Formula	Symmetry	Theory	Volume [Å³ per atom]
AlV	Cmmm	GGA-PBEsol	13.9